compound & space group & theory & result \\
\hline
Mg2MnPd6 & P42/mnm & r2SCAN meta-GGA & Drude plasma frequency 4.79 eV; √⟨v_F²⟩ 6.17 ×10⁵ m/s; resistivity–mean free path product (ρλ) 14.5 ×10⁻¹⁶ Ω m²; smallest intraband plasma frequency 3.94 eV; ħω_p (max) 5.16 eV; resistivity–mean free path product along the best axis 13.1 ×10⁻¹⁶ Ω m² \\
C9H6O7Sr & P-1 & HSE06 hybrid DFT & theoretical band gap Eg 4.3 eV \\
Ca2HfMnO6 & P21/c & r2SCAN+U & asymptotic Curie temperature -33 K \\
Al3Ni2Zr & P6/mmm & r2SCAN meta-GGA & single-crystal elastic constant C11 263 GPa; single-crystal elastic constant C12 86.9 GPa; single-crystal elastic constant C13 80.0 GPa; single-crystal elastic constant C33 315 GPa; single-crystal elastic constant C44 108 GPa \\